DFT results

Calculations on P substituting for S in a sheet of SnS2 (1 in 24) with DFT-PBEsol (remark: doubtful) yield an ionization energy of 6.44 eV.
Calculations on a (010)-oriented surface of Y2LiNaSe4 (C2/m) (10.1 Å film) with vdW-DF2 yield an ionization energy of 4.63 eV.
Calculations on a (11-20)-oriented surface of TlSbTe2 (R-3m) (9.0 Å film) with DFT-PBE yield an ionization energy of 4.60 eV.
With DFT-r2SCAN, we obtain for a (111)-oriented surface of cubic diamond (C) (18.6 Å film, hydrogen-capped) an ionization energy of 3.48 eV.
Calculations on a freestanding sheet of ReMnS4 (P-1) (2 layers) with PBE+D3(BJ) (remark: doubtful) yield an ionization energy of 5.66 eV.
Calculations on a (100)-oriented surface of AlGa2Li3O6 (C2/m) (4.3 Å film) with HSE06@PBE yield an ionization energy of 6.19 eV.
Calculations on a (110)-oriented surface of cubic Na2S (7.0 Å film) with revPBE+D3 yield an ionization energy of 4.33 eV.
With DFT-PBE, we obtain for a (11-20)-oriented surface of rhombohedral perovskite AlLaO3 (10.8 Å film) an ionization energy of 6.15 eV.